DFT results

crystal & symmetry & case & experiment & functional & remark & result \\
\hline
wurtzite magnesia & - & neutral O self-interstitial, 36-atom supercell, Mg-rich conditions & - & PW91 & doubtful: it includes the strain energy of another functional's geometry & E$_{f}$ 6.80 eV \\
NbMoN2 & P3m1 & (11-20) surface, 5.8 Å film & - & PET-MAD-S 1.6 (machine-learned potential) & - & surface energy per unit area 2.61 J/m^2 \\
HfTeS$_{2}$ & P2$_{1}$/m & - & - & PBE+D3(BJ) & - & average layer spacing d$_{avg}$ 9.375 angstrom \\
ordered In$_{0.25}$Ga$_{0.75}$S & - & 2D slab & - & GGA-PBE & doubtful: it includes the strain energy of another functional's geometry & E$_{form}$ -0.59 eV atom⁻¹ \\
ZnSn3O4 & I4mm & sheet, 2 layers & - & B3LYP & - & calculated E$_{g}$ (direct) 3.314 eV \\
rutile titania & P4$_{2}$/mnm & (001) face, 4.5 Å thin film & bulk TiO2 (rutile, P42/mnm): band gap 3.0 eV & HSEsol & - & calculated bandgap 2.91 eV \\
zinc blende indium(III) antimonide & - & (110) face, 11.4 Å thin film & electron affinity 4.59 eV (single crystal, (110) face, photoelectric threshold minus gap) & HSE06 & - & conduction band minimum below the vacuum level 3.73 eV \\
AlInO$_{3}$ & R3c & (11$\bar{2}$0) face, 5.2 Å thin film & - & PET-OMat-S (machine-learned potential) & - & surface energy per unit area 1.09 J/m^2 \\
La$_{2}$Ni$_{5}$Cu$_{5}$ & Amm2 & - & - & GGA-PBE & - & volume per atom 15.1 Å³ per atom \\
PtPd$_{3}$Ni$_{2}$Si$_{3}$ & Amm2 & (010) face, 15.9 Å thin film & - & PET-OMat-S (machine-learned potential) & - & surface energy per unit area 1.75 J/m^2 \\
ordered W$_{0.25}$Mo$_{0.75}$N & P$\bar{3}$m1 & Ta substituting for W, 1 out of 4 & - & PET-OMat-S (machine-learned potential) & - & substitution energy E$_{sub}$ -1.64 eV \\
BiVP$_{2}$Br$_{2}$ & Pm & 2D slab, 1L & - & LDA & - & net magnetic moment μ 0.00 μ_B/atom \\
ordered Ge$_{1.5}$Si$_{1.5}$N$_{4}$ & Pm & neutral missing Ge atom (site 2 of 3), 28 atoms per supercell & - & r²SCAN & - & mean outward displacement of first-shell atoms from the defect site -0.016 angstrom; maximum change in position of a host atom 0.358 angstrom \\
ordered HfS$_{1.5}$Se$_{0.5}$ & Cm & 2D slab, 3L & - & PBE0@PBE & - & ionisation energy 6.87 eV \\
Ti$_{3}$HfCN$_{3}$ & P4/mmm & neutral missing Ti atom (next to 6 N), relative to the pure elements, supercell of 32 atoms & - & GGA-PBE & - & E$_{f}$ 3.11 eV \\
GaAlSb2 & R3m & neutral Sb-on-Al antisite, 28-atom cell, from the pure elements & - & SevenNet-0 (machine-learned potential) & - & E$_{f}$ 1.00 eV \\
iron palladium & R$\bar{3}$m & neutral Fe on the Pd site, 32 atoms per supercell & - & GGA-PBE & - & electronic density of states near the Fermi level (within about 0.4 eV) 0.970 states/eV per atom; spin polarisation in the vicinity of the Fermi level -64.87 %; total magnetization of the cell 53.26 μB; maximum atom-resolved spin moment 2.984 μB \\
lithium hexafluoroplatinate(IV) & P4$_{2}$/mnm & (001) face, 13.7 Å thin film & - & HSE06@PBE & - & conduction band minimum below the vacuum level 3.91 eV \\
Sc$_{4}$YN$_{5}$ & C2/m & neutral missing N atom (next to 4 Sc and 2 Y), 50 atoms per supercell & - & r²SCAN & - & mean outward displacement of first-shell atoms from the defect site 0.082 angstrom; maximum change in position of a host atom 0.112 angstrom \\
ordered SnS$_{1.25}$Se$_{0.75}$ & Cm & neutral missing Se atom (site 2 of 2), 24 atoms per supercell & - & PBE+D3(BJ) & - & total magnetization of the cell 0.000 μB; maximum atom-resolved spin moment 0.000 μB \\
Ti$_{5}$CN$_{4}$ & I4/m & - & - & GGA-PBE & - & electronic density of states near the Fermi level (within about 0.4 eV) 0.387 states/eV per atom \\
zinc(II) oxide & - & (10$\bar{1}$0)-oriented slab, ~11 Å thick, outermost Zn replaced by Mg & - & optB88-vdW & - & ionisation energy 5.27 eV \\
simple cubic germanium & Pm$\bar{3}$m & substitutional Bi atom, 1 out of 32 & - & GGA-PBE & - & electronic density of states near the Fermi level (within about 0.4 eV) 0.487 states/eV per atom \\
dihafnium silicide & I4/mcm & - & formation enthalpy -190 kJ/mol (298 K) & revPBE & doubtful: it includes the strain energy of another functional's geometry & E$_{form}$ -0.68 eV atom⁻¹ \\